Relaxed structures from a DFT study of an In vacancy near the interface of Al2O3 on In0.5Ga0.5As(110)

They can include metastable forms and reference structures, such as a clean host or a free molecule. Learned potentials proposed many of the starting structures, and made any amorphous part.

A periodic cell (Al60As54Ga30H4In23O90, charge -1), relaxed in r2SCAN:
261
Lattice="11.849 0 0 0 12.4576 0 0.4713 -0.3127 30.4117" pbc="T T T"
As 7.358 8.331 0.147
As 1.652 8.239 0.217
As 1.628 12.446 0.349
As 7.802 4.167 0.437
Ga 8.994 1.904 0.675
Ga 3.16 6.295 0.688
Ga 8.837 6.488 0.666
Ga 8.982 10.044 0.733
As 7.7 12.247 0.749
Ga 2.754 10.306 0.864
Ga 2.831 1.903 1.214
As 1.893 4.174 1.458
H 8.517 12.273 2.028
In 0.291 8.232 2.488
In 6.191 8.328 2.509
In 6.168 4.187 2.567
As 4.616 6.282 2.624
In 0.165 12.363 2.566
As 10.283 1.885 2.727
As 4.67 2.018 2.731
In 11.436 4.15 2.748
As 10.239 6.399 2.661
As 4.385 10.242 2.662
As 10.442 10.246 2.678
In 5.952 12.273 2.789
As 1.907 4.148 4.026
Ga 3.18 6.247 4.623
As 1.692 -0.033 4.69
Ga 3.125 2.011 4.684
As 7.678 4.126 4.67
As 1.697 8.224 4.682
As 7.614 8.308 4.69
Ga 3.006 10.319 4.748
Ga 9.031 10.319 4.774
As 7.622 12.356 4.777
Ga 8.963 1.99 4.898
Ga 8.996 6.261 4.885
As 10.524 2.36 6.729
In 6.037 4.113 6.731
As 10.539 5.841 6.717
As 4.399 6.154 6.744
In 11.835 8.097 6.737
In 5.971 8.253 6.745
In 5.971 -0.038 6.822
In 11.845 0.116 6.759
As 4.394 2.064 6.785
As 4.391 10.336 6.766
As 10.435 10.339 6.76
As 1.486 4.098 8.421
Ga 9.054 2.043 8.685
Ga 9.063 6.163 8.674
As 1.681 -0.012 8.777
As 7.636 -0.018 8.831
Ga 2.932 2.165 8.841
As 7.639 4.101 8.802
Ga 2.929 6.055 8.778
As 1.669 8.225 8.755
As 7.649 8.232 8.758
Ga 2.976 10.331 8.79
Ga 8.965 10.341 8.756
In 12.013 4.098 10.681
In 11.917 -0.023 10.838
As 10.333 2.064 10.836
As 10.347 6.147 10.838
As 4.41 6.163 10.776
In 6.016 8.225 10.812
In 11.917 8.246 10.829
As 4.445 10.326 10.78
As 10.319 10.339 10.829
In 5.995 -0.019 10.882
As 4.393 2.041 10.875
In 6.014 4.1 10.855
Ga 3.07 6.172 12.826
Ga 3.124 10.327 12.842
Ga 8.87 10.36 12.824
As 1.725 -0.079 12.899
Ga 8.952 2.046 12.888
As 1.715 4.099 12.863
Ga 8.971 6.169 12.894
As 7.578 8.229 12.929
As 1.72 8.264 12.88
As 7.55 0.002 12.995
Ga 3.073 2.023 12.971
As 7.568 4.118 12.985
In 11.822 -0.105 14.829
As 10.234 10.297 14.838
As 10.432 2.065 14.892
In 11.921 8.331 14.914
As 4.532 10.398 14.877
In 12.025 4.116 14.967
As 4.322 6.174 14.959
As 10.402 6.18 14.951
In 5.963 8.22 15.01
As 4.406 1.992 15.133
In 5.934 4.092 15.065
In 6.208 -0.003 15.294
Ga 2.576 6.471 16.68
Ga 2.972 10.31 16.736
As 1.55 -0.091 16.928
As 7.858 3.887 16.931
Ga 8.988 6.062 16.948
Ga 8.922 10.286 16.913
Ga 2.766 2.018 16.991
Ga 9.468 1.864 17.143
As 7.547 8.089 17.148
As 1.329 8.484 17.149
As 1.457 4.253 17.299
As 7.804 0.01 17.433
H 3.913 10.417 18.012
H 7.181 3.959 18.288
O 3.569 6.64 18.317
O 10.333 9.96 18.285
O 10.718 2.736 18.391
O 9.948 5.514 18.814
O 3.397 1.436 18.888
Al 11.259 4.341 18.961
O 10.423 0.412 19.12
O 4.978 4.058 19.122
Al 11.003 11.307 19.195
Al 2.102 0.133 19.271
Al 3.778 5.274 19.379
Al 3.865 7.842 19.565
Al 7.045 8.435 19.595
O 5.167 9.021 19.578
Al 9.745 9.085 19.726
O 8.053 9.861 19.685
O 0.806 11.155 19.739
Al 11.133 1.777 19.927
O 8.767 7.645 19.861
Al 4.025 2.669 19.972
O 6.275 11.553 20.065
O 2.787 4.064 20.23
Al 9.006 6.01 20.222
O 1.091 1.349 20.251
Al 4.861 10.606 20.328
O 3.213 11.295 20.275
O 5.937 2.29 20.407
Al 6.243 4.008 20.372
O 2.324 8.38 20.368
O 7.35 5.378 20.524
O 0.778 5.74 20.465
O 4.523 6.485 20.507
Al 1.911 10.114 20.556
Al 6.325 0.665 20.746
O 10.935 3.593 20.666
O 11.288 8.517 20.695
O 10.074 10.706 20.775
Al 8.126 11.192 20.756
Al 0.822 7.409 20.929
O 8.05 0.516 21.117
O 6.702 7.938 21.38
Al 1.683 4.619 21.489
Al 5.942 6.313 21.588
O 10.675 1.213 21.705
O 3.551 2.125 21.665
Al 1.855 1.776 21.767
O 9.839 5.925 21.846
O 5.456 4.489 21.912
Al 11.182 9.935 21.98
O 5.266 0.407 22.083
O 4.984 10.179 22.109
Al 9.013 1.407 22.232
Al 10.233 4.19 22.191
O 1.195 9.957 22.167
O 7.765 10.476 22.393
O 1.142 3.192 22.505
Al 6.464 9.243 22.537
O 8.753 3.146 22.596
O 2.633 5.422 22.744
O 0.583 7.102 22.754
O 1.42 0.503 22.957
Al 4.83 1.967 22.98
Al 10.633 7.15 22.984
Al 11.473 0.415 23.053
O 5.204 6.591 23.162
O 10.418 8.876 23.196
Al 4.769 11.602 23.24
Al 4.339 5.021 23.335
O 11.044 11.236 23.304
O 8.941 0.434 23.716
O 11.138 4.386 23.686
Al 1.973 9.653 23.725
O 2.905 8.174 23.845
O 6.463 1.97 23.89
Al 1.973 6.612 23.931
Al 7.965 11.375 23.94
O 4.283 3.407 24.039
Al 7.61 3.308 24.1
O 3.21 10.894 24.14
O 4.09 0.74 24.155
O 6.152 8.73 24.179
O 6.268 11.688 24.202
Al 0.462 2.99 24.262
O 11.191 1.549 24.369
Al 4.544 7.643 24.404
Al 2.348 0.569 24.483
O 10.123 6.7 24.611
Al 10.726 10.034 24.605
O 6.924 4.751 24.659
O 3.626 6.02 24.923
O 0.705 9.671 24.922
O 2.058 2.244 24.977
O 8.874 10.278 24.965
Al 9.517 1.276 25.23
Al 11.23 5.336 25.235
Al 6.035 0.681 25.269
O 8.836 2.922 25.342
O 0.922 6.366 25.415
Al 3.712 2.776 25.57
O 12.059 3.828 25.825
Al 6.566 8.514 25.899
O 2.059 -0.187 26.044
O 7.739 0.481 25.973
Al 3.327 11.032 25.977
O 7.539 7.014 26.072
O 4.834 8.171 26.128
Al 9.291 7.033 26.156
O 5.033 1.799 26.337
Al 6.863 5.315 26.29
O 4.936 11.453 26.316
O 10.788 10.316 26.383
O 3.008 3.981 26.733
Al 3.804 5.606 26.652
O 10.237 5.659 26.762
O 2.53 9.71 26.83
Al 0.666 9.934 26.778
Al 8.994 10.101 26.792
O 10.119 1.43 26.875
O 7.147 9.822 26.928
Al 9.002 3.05 27.149
O 5.394 5.44 27.104
Al 1.32 3.648 27.16
Al 1.195 6.783 27.169
O 9.465 8.37 27.285
O 2.913 6.953 27.442
O 7.76 4.318 27.476
Al 3.747 8.563 27.518
O 12.167 8.254 27.589
Al 7.927 0.342 27.74
Al 5.763 10.731 27.701
Al 1.771 0.331 27.827
O 0.968 2.017 27.875
O 0.78 5.202 27.985
O 0.522 11.464 27.968
O 9.091 11.473 27.977
Al 4.972 1.22 28.093
O 3.403 0.563 28.244
O 6.288 -0.119 28.301
Al 11.091 1.856 28.262
O 8.056 1.996 28.27
O 10.411 3.505 28.325
Al 10.87 5.201 28.357
O 4.752 9.57 28.487
Al 10.676 8.247 28.627
Al 10.74 11.482 28.791
Al 6.968 3.334 28.851
O 5.44 2.599 29.002
O 10.534 6.6 29.35
O 10.718 0.699 29.506
O 10.625 9.812 29.48
H 4.327 5.514 29.78

A periodic cell (Al60As54Ga30H4In23O90, charge +1), relaxed in r2SCAN:
261
Lattice="11.849 0 0 0 12.4576 0 0.4713 -0.3127 30.4117" pbc="T T T"
As 1.769 8.304 0.132
As 1.701 4.203 0.249
As 7.373 8.282 0.202
As 1.74 0.072 0.313
As 7.831 4.163 0.452
Ga 3.182 6.233 0.518
Ga 9.085 1.92 0.655
Ga 8.915 6.474 0.658
Ga 8.959 10.05 0.741
Ga 2.836 10.377 0.794
As 7.738 12.307 0.821
Ga 2.868 2.193 0.912
H 8.56 12.308 2.095
In 0.373 8.27 2.341
In 0.238 4.173 2.431
As 10.51 6.281 2.521
In 6.09 8.24 2.497
In 0.227 12.391 2.463
As 10.532 2.061 2.622
In 6.269 4.267 2.618
As 4.468 6.178 2.648
As 4.467 10.31 2.631
As 10.502 10.277 2.632
As 4.539 2.227 2.714
In 5.891 0.018 2.752
As 1.705 8.205 4.611
As 7.709 8.346 4.583
As 1.777 12.38 4.608
As 7.7 0.09 4.696
Ga 9.115 2.185 4.671
As 1.665 4.064 4.747
As 7.928 4.361 4.717
Ga 3.108 6.18 4.699
Ga 3.086 10.273 4.684
Ga 9.032 10.44 4.658
Ga 3.114 2.015 4.752
Ga 9.422 6.527 4.764
In 11.517 7.824 6.322
In 6.086 8.216 6.634
As 10.585 2.095 6.729
In 6.146 4.133 6.654
As 0.137 4.209 6.725
As 4.483 6.148 6.728
As 4.492 10.296 6.705
As 10.412 10.276 6.683
In 0.2 12.332 6.681
As 4.539 2.032 6.761
In 6.097 12.386 6.761
As 1.486 8.112 8.492
As 1.678 3.986 8.662
Ga 2.997 6.161 8.697
As 7.678 8.257 8.744
Ga 2.999 10.168 8.668
As 7.719 -0.038 8.805
Ga 3.111 1.928 8.775
Ga 9.132 2.031 8.819
As 7.672 4.053 8.807
Ga 9.087 10.345 8.755
As 1.743 12.316 8.777
Ga 8.765 6.165 9.263
As 4.405 6.108 10.747
As 4.436 10.255 10.708
In 6.034 -0.092 10.846
In 11.981 4.017 10.844
In 0.172 8.245 10.76
In 6.018 8.181 10.834
As 10.378 10.292 10.835
In 12.002 -0.102 10.867
As 4.419 1.972 10.883
As 10.384 1.968 10.928
In 6.018 4.041 10.898
As 10.434 6.143 10.991
Ga 3.114 6.136 12.847
As 1.76 8.219 12.844
Ga 3.174 10.276 12.827
Ga 8.905 10.314 12.832
As 1.772 -0.133 12.925
As 1.764 4.056 12.909
As 7.596 8.186 12.931
As 7.558 -0.064 12.978
Ga 3.11 1.964 13.013
Ga 8.956 1.981 12.987
As 7.583 4.066 13.007
Ga 8.969 6.125 13.032
As 10.252 10.255 14.836
In 11.849 -0.152 14.86
In 11.936 8.292 14.88
As 4.562 10.354 14.852
As 10.44 2.004 14.98
In 12.031 4.058 15.015
As 4.374 6.132 14.961
As 10.427 6.137 15.019
In 5.995 8.185 15.041
As 4.445 1.969 15.145
In 5.998 4.055 15.145
In 6.216 -0.043 15.289
Ga 2.604 6.437 16.671
Ga 2.992 10.282 16.712
As 1.604 -0.106 16.915
Ga 8.91 10.243 16.912
Ga 2.789 2.021 17.011
As 7.92 3.804 16.989
Ga 9.005 6.002 17.032
As 1.35 8.459 17.096
As 7.563 8.047 17.165
Ga 9.608 1.725 17.334
As 1.49 4.246 17.295
As 7.795 -0.049 17.413
H 3.953 10.365 17.962
H 7.139 3.958 18.278
O 3.569 6.635 18.315
O 10.319 9.984 18.274
O 10.816 2.817 18.452
O 3.387 1.445 18.889
O 9.96 5.538 18.853
O 10.456 0.489 19.009
O 4.972 4.06 19.134
Al 11.332 4.436 19.096
Al 10.968 11.341 19.193
Al 2.093 0.134 19.284
Al 3.784 5.282 19.397
Al 3.849 7.847 19.565
Al 7.026 8.439 19.614
O 5.153 9.025 19.575
Al 9.728 9.099 19.716
O 8.036 9.869 19.676
O 0.777 11.178 19.724
O 8.75 7.656 19.863
Al 11.158 1.821 19.965
Al 4.011 2.677 19.986
O 6.254 11.56 20.071
O 2.762 4.081 20.223
O 3.189 11.271 20.238
O 1.095 1.354 20.269
Al 8.984 6.024 20.252
O 2.276 8.362 20.328
Al 4.845 10.606 20.341
O 5.921 2.289 20.414
Al 6.231 4.007 20.396
O 0.691 5.692 20.4
O 7.334 5.38 20.529
O 4.509 6.5 20.514
Al 1.87 10.104 20.534
O 10.924 3.602 20.739
O 11.271 8.54 20.658
Al 6.298 0.667 20.771
O 10.059 10.746 20.752
Al 8.084 11.191 20.763
Al 0.769 7.388 20.888
O 8.032 0.519 21.109
O 6.687 7.942 21.387
Al 1.649 4.61 21.492
Al 5.922 6.318 21.604
O 10.653 1.181 21.682
O 3.537 2.142 21.673
Al 1.847 1.778 21.798
O 5.432 4.498 21.916
O 9.81 5.931 21.869
Al 11.164 9.951 21.971
O 5.221 0.402 22.087
O 4.963 10.176 22.11
Al 8.995 1.403 22.236
Al 10.192 4.198 22.244
O 1.176 9.962 22.152
O 7.748 10.474 22.393
O 1.126 3.195 22.521
O 8.728 3.138 22.612
Al 6.444 9.244 22.551
O 2.61 5.438 22.714
O 0.554 7.074 22.701
O 1.403 0.497 22.965
Al 4.807 1.968 23.003
Al 10.612 7.151 23.001
Al 11.454 0.419 23.06
O 5.181 6.596 23.172
O 10.408 8.88 23.177
Al 4.31 5.027 23.342
O 11.022 11.239 23.296
Al 4.745 11.596 23.25
O 8.924 0.433 23.718
O 11.118 4.389 23.719
Al 1.952 9.664 23.718
O 2.876 8.179 23.826
O 6.438 1.96 23.893
Al 1.947 6.619 23.912
Al 7.946 11.376 23.947
O 4.259 3.414 24.048
Al 7.579 3.299 24.119
O 3.196 10.892 24.143
O 4.075 0.737 24.176
O 6.125 8.733 24.187
O 6.249 11.682 24.195
Al 0.451 2.995 24.299
O 11.165 1.559 24.369
Al 4.513 7.652 24.409
Al 2.329 0.567 24.495
O 10.106 6.714 24.623
Al 10.707 10.037 24.601
O 6.908 4.753 24.667
O 3.586 6.025 24.911
O 0.683 9.676 24.915
O 2.045 2.241 24.973
O 8.855 10.269 24.959
Al 9.49 1.276 25.238
Al 5.994 0.66 25.285
Al 11.213 5.339 25.262
O 8.807 2.92 25.359
O 0.89 6.396 25.389
Al 3.688 2.787 25.586
O 12.063 3.84 25.858
Al 6.538 8.515 25.908
O 2.03 -0.202 26.044
O 7.713 0.472 25.974
Al 3.317 11.036 25.983
O 7.509 7.017 26.083
O 4.803 8.185 26.133
Al 9.259 7.039 26.159
Al 6.836 5.315 26.299
O 4.926 11.483 26.31
O 5.025 1.821 26.351
O 10.767 10.338 26.379
Al 3.77 5.614 26.643
O 2.984 3.989 26.742
O 10.187 5.656 26.767
O 2.512 9.719 26.834
Al 0.649 9.957 26.773
Al 8.973 10.111 26.788
O 10.079 1.419 26.89
O 7.126 9.829 26.927
O 5.359 5.441 27.093
Al 1.171 6.819 27.138
Al 8.97 3.057 27.164
Al 1.309 3.672 27.233
O 9.442 8.382 27.284
O 2.888 6.963 27.432
O 7.719 4.316 27.501
Al 3.722 8.572 27.535
O 12.144 8.281 27.586
Al 7.914 0.349 27.74
Al 5.75 10.747 27.695
Al 1.751 0.333 27.823
O 0.94 1.994 27.838
O 0.739 5.266 27.952
O 0.498 11.468 27.984
O 9.067 11.473 27.991
Al 4.961 1.226 28.095
O 3.392 0.566 28.219
O 6.275 -0.112 28.31
Al 11.078 1.864 28.251
O 8.03 2 28.292
O 10.391 3.512 28.325
Al 10.852 5.213 28.352
O 4.731 9.598 28.49
Al 10.656 8.262 28.616
Al 10.717 11.488 28.79
Al 6.94 3.331 28.878
O 5.418 2.575 29.066
O 10.514 6.615 29.352
O 10.7 0.716 29.517
O 10.583 9.817 29.495
H 4.748 5.874 29.807

A periodic cell (Al60As54Ga30H4In23O90, charge +2, net moment 1 μB), relaxed in r2SCAN:
261
Lattice="11.849 0 0 0 12.4576 0 0.4713 -0.3127 30.4117" pbc="T T T"
As 1.792 4.132 0.195
As 1.7 8.252 0.165
As 7.381 8.253 0.185
As 1.7 12.41 0.298
As 7.846 4.126 0.423
Ga 3.157 6.254 0.491
Ga 9.093 1.867 0.617
Ga 8.917 6.439 0.636
Ga 8.967 10.026 0.706
Ga 2.852 10.3 0.793
As 7.747 12.263 0.816
Ga 2.847 2.043 0.869
In 0.04 4.09 2.05
H 8.559 12.267 2.096
In 0.328 8.224 2.381
In 6.196 4.131 2.506
In 6.164 8.226 2.503
In 0.253 12.299 2.481
As 10.53 1.959 2.635
As 4.518 6.155 2.573
As 10.473 6.217 2.567
As 10.479 10.222 2.628
As 4.49 10.262 2.632
As 4.496 2.128 2.658
In 5.912 12.423 2.759
As 7.713 4.088 4.639
As 1.732 8.248 4.614
As 7.727 8.2 4.636
As 1.761 12.362 4.631
As 7.7 -0.044 4.72
Ga 3.044 2.028 4.701
Ga 9.094 2.047 4.692
Ga 9.117 6.122 4.674
Ga 3.458 6.571 4.671
Ga 3.131 10.313 4.698
Ga 9.062 10.299 4.669
As 0.186 4.065 6.542
In 0.181 -0.059 6.714
As 4.447 2.013 6.741
In 6.105 4.039 6.724
In 0.152 8.201 6.721
In 6.124 8.235 6.729
As 4.511 10.305 6.729
As 10.412 10.312 6.722
In 6.085 -0.053 6.796
As 10.484 2.119 6.796
As 10.477 6.017 6.79
As 4.504 6.128 6.775
As 1.545 4.076 8.67
As 1.727 -0.084 8.803
As 7.699 -0.045 8.842
Ga 3.038 2.013 8.78
As 7.642 4.073 8.84
Ga 2.994 6.164 8.751
As 7.716 8.208 8.792
As 1.714 8.264 8.79
Ga 3.12 10.318 8.78
Ga 9.042 10.317 8.796
Ga 9.043 2.044 8.885
Ga 9.041 6.109 8.876
As 4.408 6.121 10.777
In 6.039 8.187 10.842
As 4.505 10.307 10.792
In 11.981 -0.074 10.899
In 6.029 -0.019 10.9
As 4.385 2.029 10.87
As 10.363 1.993 10.949
In 6.025 4.066 10.926
In 11.93 4.07 10.91
As 10.376 6.164 10.935
In 11.97 8.251 10.896
As 10.359 10.319 10.858
As 1.76 -0.108 12.94
As 1.753 4.077 12.928
Ga 3.096 6.157 12.872
As 1.759 8.247 12.918
As 7.584 8.209 12.949
Ga 3.165 10.307 12.867
Ga 8.877 10.341 12.852
As 7.555 -0.021 13.014
Ga 3.096 1.99 13.018
Ga 8.954 2.013 13.02
As 7.582 4.093 13.028
Ga 8.965 6.155 12.995
As 10.235 10.277 14.847
In 11.834 -0.135 14.873
In 11.911 8.31 14.938
As 4.555 10.374 14.883
As 10.44 2.027 14.996
In 12.021 4.085 15.034
As 4.364 6.151 14.974
As 10.41 6.154 15.002
As 4.434 1.994 15.145
In 5.983 8.203 15.055
In 5.99 4.078 15.162
In 6.198 -0.016 15.318
Ga 2.592 6.457 16.684
Ga 2.98 10.298 16.734
As 1.595 -0.09 16.914
Ga 8.892 10.26 16.923
Ga 2.778 2.035 17.01
As 7.915 3.816 16.996
Ga 8.997 6.014 17.023
As 1.341 8.476 17.139
As 7.556 8.059 17.167
Ga 9.604 1.73 17.343
As 1.487 4.263 17.305
As 7.784 -0.029 17.431
H 3.939 10.393 17.984
H 7.144 3.978 18.29
O 3.568 6.647 18.319
O 10.31 9.993 18.274
O 10.812 2.827 18.449
O 9.958 5.546 18.847
O 3.383 1.452 18.879
O 10.454 0.498 19.002
O 4.966 4.069 19.124
Al 11.33 4.446 19.09
Al 10.963 11.35 19.191
Al 2.09 0.141 19.28
Al 3.778 5.29 19.395
Al 3.845 7.853 19.573
Al 7.02 8.446 19.613
O 5.148 9.031 19.578
Al 9.722 9.104 19.713
O 8.031 9.875 19.678
O 0.772 11.186 19.718
O 8.743 7.663 19.858
Al 11.16 1.83 19.957
Al 4.009 2.684 19.974
O 6.249 11.564 20.068
O 2.759 4.085 20.221
Al 8.979 6.031 20.244
O 3.182 11.284 20.245
O 1.093 1.362 20.261
O 2.275 8.372 20.338
Al 4.838 10.614 20.336
O 5.918 2.297 20.4
Al 6.228 4.014 20.382
O 0.689 5.702 20.4
O 7.33 5.388 20.528
O 4.505 6.503 20.518
Al 1.864 10.114 20.53
O 10.932 3.608 20.734
O 11.259 8.543 20.663
Al 6.299 0.676 20.753
O 10.053 10.756 20.753
Al 8.079 11.197 20.762
Al 0.766 7.397 20.885
O 8.032 0.527 21.097
O 6.683 7.947 21.386
Al 1.644 4.616 21.485
Al 5.924 6.32 21.599
O 10.653 1.185 21.673
O 3.539 2.141 21.661
Al 1.849 1.783 21.786
O 5.431 4.496 21.911
O 9.806 5.938 21.862
Al 11.152 9.957 21.97
O 5.241 0.416 22.086
O 1.161 9.972 22.146
O 4.96 10.187 22.11
Al 8.996 1.406 22.223
Al 10.192 4.206 22.23
O 7.739 10.484 22.396
O 1.132 3.198 22.518
Al 6.438 9.25 22.545
O 8.731 3.143 22.602
O 2.605 5.443 22.711
O 0.55 7.086 22.702
Al 11.458 0.42 23.045
O 1.405 0.5 22.953
Al 4.81 1.982 22.983
Al 10.606 7.16 22.989
O 5.182 6.596 23.169
O 10.398 8.887 23.181
Al 4.749 11.61 23.243
Al 4.306 5.031 23.328
O 11.014 11.246 23.301
O 8.914 0.439 23.709
O 11.119 4.392 23.705
Al 1.941 9.667 23.704
O 2.873 8.188 23.827
O 6.441 1.979 23.889
Al 1.943 6.625 23.904
Al 7.938 11.382 23.948
O 4.257 3.419 24.04
Al 7.591 3.313 24.103
O 3.181 10.906 24.126
O 4.08 0.75 24.164
O 6.119 8.74 24.183
O 6.24 11.692 24.212
Al 0.45 2.995 24.281
O 11.165 1.559 24.355
Al 4.511 7.654 24.399
Al 2.336 0.561 24.478
O 10.104 6.715 24.615
Al 10.699 10.042 24.602
O 6.914 4.759 24.662
O 3.585 6.031 24.908
O 0.679 9.685 24.913
O 2.04 2.234 24.973
O 8.847 10.278 24.968
Al 9.499 1.281 25.219
Al 11.211 5.341 25.244
Al 6.017 0.705 25.254
O 8.814 2.923 25.347
O 0.891 6.392 25.385
Al 3.687 2.778 25.569
O 12.055 3.839 25.842
Al 6.536 8.515 25.899
O 2.045 -0.201 26.036
O 7.711 0.483 25.968
Al 3.302 11.008 25.96
O 7.505 7.016 26.078
Al 9.255 7.035 26.147
O 4.804 8.179 26.13
O 5.018 1.806 26.346
Al 6.835 5.315 26.293
O 4.894 11.434 26.338
O 10.76 10.316 26.391
Al 3.777 5.61 26.633
O 2.99 3.984 26.73
O 10.19 5.656 26.758
O 2.502 9.702 26.832
Al 0.645 9.94 26.767
Al 8.961 10.098 26.791
O 10.084 1.413 26.874
O 7.118 9.815 26.942
Al 8.97 3.044 27.148
O 5.362 5.435 27.1
Al 1.177 6.804 27.129
Al 1.312 3.663 27.198
O 9.434 8.366 27.29
O 2.891 6.953 27.443
O 7.719 4.304 27.49
Al 3.725 8.562 27.521
O 12.146 8.262 27.588
Al 7.895 0.334 27.728
Al 5.73 10.721 27.711
Al 1.752 0.338 27.781
O 0.939 1.994 27.826
O 0.746 5.248 27.949
O 0.499 11.474 27.964
O 9.059 11.467 27.99
Al 4.951 1.212 28.086
Al 11.079 1.859 28.23
O 6.262 -0.128 28.312
O 3.367 0.596 28.266
O 8.034 1.983 28.282
O 10.386 3.503 28.321
Al 10.855 5.2 28.331
O 4.716 9.565 28.524
Al 10.657 8.244 28.606
Al 6.94 3.313 28.848
Al 10.718 11.478 28.76
O 5.421 2.562 29.059
O 10.519 6.591 29.357
O 10.702 0.712 29.505
O 10.591 9.806 29.483
H 4.733 5.866 29.798
